We ran PET-MAD-S 1.6 (machine-learned potential) on V4Rh4Zn3In [I4mm] and found that its highest Gamma-point phonon wavenumber of the calculated cell is 325.6 cm-1.
When orthorhombic Li2Na2K4Te3Se [Fmm2] is calculated with DFT-r2SCAN, the highest Gamma-point phonon wavenumber of the calculated cell is 282.6 cm-1 and the mixing enthalpy with respect to P-4m2 K2NaLiTe2 and P-4m2 K2NaLiSe2 is 8.082 meV atom⁻¹.
When cubic ordered MgTe0.25Se0.75 [Pm-3m] is calculated with DFT-r2SCAN, the highest Gamma-point phonon wavenumber of the calculated cell is 273.3 cm-1 and the mixing enthalpy with respect to Fm-3m MgSe and Fm-3m MgTe is 47.26 meV atom⁻¹.
When orthorhombic Zn2MgO3 [Immm] is calculated with MACE-MPA-0 (machine-learned potential), the highest Gamma-point phonon wavenumber of the calculated cell is 554.5 cm-1.
We ran PET-MAD-S 1.6 (machine-learned potential) on orthorhombic ordered K0.25Rb0.75F2 [Immm] and found that its highest Gamma-point phonon wavenumber of the calculated cell is 459.9 cm-1.
We ran DFT-HSE06 on orthorhombic SnCuPd2 [Fmmm] (remark: doubtful: the cells may differ in a second way, such as a distortion that only some of them made, so their differences needn't come from the stated change) and found that its highest Gamma-point phonon wavenumber of the calculated cell is 205.0 cm-1.
When NbVNi4 [Cmmm] is calculated with PET-OMat-S (machine-learned potential), the highest Gamma-point phonon wavenumber of the calculated cell is 266.3 cm-1.
When monoclinic Cd2MgBa3O6 [C2] is calculated with DFT-HSE06, the highest Gamma-point phonon wavenumber of the calculated cell is 593.1 cm-1 and the mixing enthalpy with respect to P3121 BaMgO2 and P3121 BaCdO2 is 3.734 meV atom⁻¹.
We ran DFT-HSE06 on cubic V2RbCsN4 [F-43m] and found that its highest Gamma-point phonon wavenumber of the calculated cell is 1094 cm-1.
We ran DFT (LDA) on monoclinic ordered MgTe0.5S0.5 [Cm] and found that its highest Gamma-point phonon wavenumber of the calculated cell is 350.1 cm-1.
When orthorhombic Y2SeSCl2 [Pmm2] is calculated with MACE-MPA-0+D3(BJ) (machine-learned potential), the highest Gamma-point phonon wavenumber of the calculated cell is 275.4 cm-1 and the mixing enthalpy with respect to Pmmn YSCl and Pmmn YSeCl is 10.87 meV atom⁻¹.
We ran DFT-HSE06 on BaRa2PbF8 [P4/mmm] and found that its highest Gamma-point phonon wavenumber of the calculated cell is 316.4 cm-1 and its mixing enthalpy with respect to Pm-3m BaRa3F8 and Pm-3m BaPb3F8 is 8.799 meV atom⁻¹.
When monoclinic In4TlCl2Br3 [C2/m] is calculated with DFT-r2SCAN, the highest Gamma-point phonon wavenumber of the calculated cell is 121.6 cm-1.
When BeAg2SnTe3Se [P1] is calculated with DFT-PBEsol, the highest Gamma-point phonon wavenumber of the calculated cell is 467.9 cm-1 and the mixing enthalpy with respect to I-4 BeAg2SnSe4 and I-4 BeAg2SnTe4 is 6.284 meV atom⁻¹.
When post-perovskite magnesium metagermanate [Cmcm] is calculated with DFT-r2SCAN, the highest Gamma-point phonon wavenumber of the calculated cell is 755.5 cm-1.
When monoclinic SnSe (tin monoselenide) [P21/m] is calculated with rVV10, the highest Gamma-point phonon wavenumber of the calculated cell is 150.6 cm-1.